DFT results

AgMg2GaTe4(101) (I-42m), terminated by half a plane of Ag over Te, from the bulk band edges by HSE06 -> conduction band minimum below the vacuum level 3.6 eV
hexagonal CdTe, Cd antisite on the Te site by r²SCAN+rVV10 with HSE06 band edges -> unpaired electron number in the q = +2 state 0.00, unpaired electron number in the q = +1 state 1, unpaired electron number in the q = 0 state 0.00, unpaired electron number in the q = -1 state 1
ordered Mg0.2Cd0.8Te (R3m), Cr-on-Mg substitution, in the growth that favours it most by r²SCAN+rVV10 with HSE06 band edges -> defect formation energy at mid-gap 0.92 eV
ordered zinc blende Si0.5Ge0.5, Fe_i migration, neutral charge state, unpaired electrons: 2 by r2SCAN (remark: The search reached its limit of time before it had tried every likely hop, so a lower path is likelier than usual) -> Em (3D) 0.81 eV
Ag2MgSnS4 (I-4), Sb-on-Sn substitution by r²SCAN with HSE06 band edges -> zero-phonon line energy E_ZPL for capture of a hole by the defect with charge 0 1.16 eV, dFC (hole capture, initial charge state 0) 0.38 eV, mean phonon energy of the q → q + 1 hole-capture transition with q = 0 33 meV, HR factor S, lower limit (h⁺ capture, charge state 0) 11.8, classical barrier height Eb for nonradiative h⁺ capture at q = 0 0.39 eV, vertical emission energy for radiative hole capture by the 0 state 0.77 eV
CaAl2O4 (P21/c), (001) surface, ending in O over 2 O by r2SCAN -> surface energy γ 1.8 J/m^2
Sr3Se2S(10-10) (P-3m1), terminated by Sr (out of SrSe) over Se (out of SrSe) and SrS by r²SCAN+rVV10 -> outward relaxation of surface Sr atoms relative to the slab center -0.52 Å
FeRuO4(001) (P2_1/c), terminated by O over O and FeRu, from the bulk band edges by r2SCAN -> IP 6.1 eV
wurtzite ZnO (P63mc), Na on Zn's site next to a vacancy of O by HSE06 -> ε(1+/1-) − Ev 2.16 eV, Ec − ε(1+/1-) 0.37 eV
CoB (Pnma), As at infinite dilution by r2SCAN (remark: it replaces B) -> dissolution energy at saturation 3.57 eV, misfit volume ΔV 10.7 Å³ per solute atom
rutile ZnF2, Al-on-Zn substitution by HSE06 -> ε(1+/0) − Ev 6.04 eV, donor ionization energy (1+/0) 0.11 eV
ScTi2N(010) (Cmmm), terminated by Ti over ScN by r2SCAN -> surface energy γ 2.3 J/m^2